We ran r2SCAN shifted to the HSE06 gap on orthorhombic Rb₂KWO₃F₃ (#42) and found that its direct absorption onset at α = 1 μm⁻¹ is 5.80 eV, its computed onset energy in excess of the band gap Eg is 0.86 eV, its direct absorption onset at α = 10 μm⁻¹ is 6.19 eV, its direct-transition absorption coefficient α(589 nm) is 0.00 per μm and its ideal solar cell efficiency η (thickness L = 0.5 μm, direct absorption) is 0.0 %.
When rhombohedral Y₂MgSnO₆ (#146) is calculated with r2SCAN shifted to the HSE06 gap, the direct absorption onset at α = 1 μm⁻¹ is 5.59 eV, the computed onset energy in excess of the band gap Eg is 0.16 eV, the direct absorption onset at α = 10 μm⁻¹ is 6.08 eV, the direct-transition absorption coefficient α(589 nm) is 0.00 per μm and the ideal solar cell efficiency η (thickness L = 0.5 μm, direct absorption) is 0.0 %.
We ran r2SCAN+rVV10 shifted to the HSE06 gap on KLiInCl3 (P21/m) and found that its direct absorption onset at α = 1 μm⁻¹ is 4.03 eV, its computed onset energy in excess of the band gap Eg is 0.17 eV, its direct absorption onset at α = 10 μm⁻¹ is 4.06 eV, its direct-transition absorption coefficient α(589 nm) is 0.00 per μm and its ideal solar cell efficiency η (thickness L = 0.5 μm, direct absorption) is 0.0 %.
When monoclinic C₁₁H₂₁N₃ (#9) is calculated with r2SCAN+rVV10 shifted to the HSE06 gap, the direct absorption onset at α = 1 μm⁻¹ is 4.73 eV, the computed onset energy in excess of the band gap Eg is 0.22 eV, the direct absorption onset at α = 10 μm⁻¹ is 4.90 eV, the direct-transition absorption coefficient α(589 nm) is 0.00 per μm and the ideal solar cell efficiency η (thickness L = 0.5 μm, direct absorption) is 0.0 %.
We ran r2SCAN shifted to the HSE06 gap on monoclinic Li₂Sc(HPO₄)(PO₄) (#4) and found that its direct absorption onset at α = 1 μm⁻¹ is 7.05 eV, its computed onset energy in excess of the band gap Eg is 0.09 eV, its direct absorption onset at α = 10 μm⁻¹ is 7.21 eV, its direct-transition absorption coefficient α(589 nm) is 0.00 per μm and its ideal solar cell efficiency η (thickness L = 0.5 μm, direct absorption) is 0.0 %.
We ran r2SCAN shifted to the HSE06 gap on triclinic Li₂SnP₂O₇ (#2) and found that its direct absorption onset at α = 1 μm⁻¹ is 5.46 eV, its computed onset energy in excess of the band gap Eg is 0.11 eV, its direct absorption onset at α = 10 μm⁻¹ is 5.72 eV, its direct-transition absorption coefficient α(589 nm) is 0.00 per μm and its ideal solar cell efficiency η (thickness L = 0.5 μm, direct absorption) is 0.0 %.
When orthorhombic Ba₂ZnS₃ (#62) is calculated with r2SCAN+rVV10 shifted to the HSE06 gap, the direct absorption onset at α = 1 μm⁻¹ is 3.33 eV, the computed onset energy in excess of the band gap Eg is 0.33 eV, the direct absorption onset at α = 10 μm⁻¹ is 3.99 eV, the direct-transition absorption coefficient α(589 nm) is 0.00 per μm and the ideal solar cell efficiency η (thickness L = 0.5 μm, direct absorption) is 1.7 %.
We ran r2SCAN shifted to the HSE06 gap on hexagonal BaGdZn₃GaO₇ (#186) and found that its direct absorption onset at α = 1 μm⁻¹ is 3.95 eV, its computed onset energy in excess of the band gap Eg is 0.07 eV, its direct absorption onset at α = 10 μm⁻¹ is 5.04 eV, its direct-transition absorption coefficient α(589 nm) is 0.00 per μm and its ideal solar cell efficiency η (thickness L = 0.5 μm, direct absorption) is 0.1 %.
When monoclinic Sr₂CrSbO₆ (#14) is calculated with r2SCAN+U shifted to the HSE06 gap, the direct absorption onset at α = 1 μm⁻¹ is 3.91 eV, the computed onset energy in excess of the band gap Eg is 0.49 eV, the direct absorption onset at α = 10 μm⁻¹ is 5.46 eV, the direct-transition absorption coefficient α(589 nm) is 0.00 per μm and the ideal solar cell efficiency η (thickness L = 0.5 μm, direct absorption) is 0.4 %.
We ran r2SCAN shifted to the HSE06 gap on inverse spinel Zn₂SnO₄ (#74) and found that its direct absorption onset at α = 1 μm⁻¹ is 3.85 eV, its computed onset energy in excess of the band gap Eg is 1.03 eV, its direct absorption onset at α = 10 μm⁻¹ is 4.48 eV, its direct-transition absorption coefficient α(589 nm) is 0.00 per μm and its ideal solar cell efficiency η (thickness L = 0.5 μm, direct absorption) is 0.8 %.
When triclinic AgGaI₃Br (#1) is calculated with r2SCAN shifted to the HSE06 gap+SOC, the direct absorption onset at α = 1 μm⁻¹ is 3.33 eV, the computed onset energy in excess of the band gap Eg is 0.07 eV, the direct absorption onset at α = 10 μm⁻¹ is 3.69 eV, the direct-transition absorption coefficient α(589 nm) is 0.00 per μm and the ideal solar cell efficiency η (thickness L = 0.5 μm, direct absorption) is 2.1 %.
When monoclinic PbHfBr₆ (#12) is calculated with r2SCAN shifted to the HSE06 gap+SOC, the direct absorption onset at α = 1 μm⁻¹ is 3.27 eV, the computed onset energy in excess of the band gap Eg is 0.00 eV, the direct absorption onset at α = 10 μm⁻¹ is 3.46 eV, the direct-transition absorption coefficient α(589 nm) is 0.00 per μm and the ideal solar cell efficiency η (thickness L = 0.5 μm, direct absorption) is 2.4 %.
We ran r2SCAN+rVV10 shifted to the HSE06 gap on monoclinic C₄H₂₀N₄O₆P₂Zn (#14) and found that its direct absorption onset at α = 1 μm⁻¹ is 6.45 eV, its computed onset energy in excess of the band gap Eg is 0.66 eV, its direct absorption onset at α = 10 μm⁻¹ is 7.55 eV, its direct-transition absorption coefficient α(589 nm) is 0.00 per μm and its ideal solar cell efficiency η (thickness L = 0.5 μm, direct absorption) is 0.0 %.
We ran r2SCAN shifted to the HSE06 gap on TlP2IO8 (C2/m) and found that its direct absorption onset at α = 1 μm⁻¹ is 3.64 eV, its computed onset energy in excess of the band gap Eg is 0.10 eV, its direct absorption onset at α = 10 μm⁻¹ is 3.82 eV, its direct-transition absorption coefficient α(589 nm) is 0.00 per μm and its ideal solar cell efficiency η (thickness L = 0.5 μm, direct absorption) is 0.7 %.
We ran r2SCAN+rVV10 shifted to the HSE06 gap on triclinic C₁₅H₁₁BrN₂O (#2) and found that its direct absorption onset at α = 1 μm⁻¹ is 3.82 eV, its computed onset energy in excess of the band gap Eg is 0.09 eV, its direct absorption onset at α = 10 μm⁻¹ is 3.86 eV, its direct-transition absorption coefficient α(589 nm) is 0.00 per μm and its ideal solar cell efficiency η (thickness L = 0.5 μm, direct absorption) is 0.2 %.
When K3La3HfS8 (R-3m) is calculated with r2SCAN+rVV10 shifted to the HSE06 gap, the direct absorption onset at α = 1 μm⁻¹ is 3.25 eV, the computed onset energy in excess of the band gap Eg is 0.23 eV, the direct absorption onset at α = 10 μm⁻¹ is 3.66 eV, the direct-transition absorption coefficient α(589 nm) is 0.00 per μm and the ideal solar cell efficiency η (thickness L = 0.5 μm, direct absorption) is 2.7 %.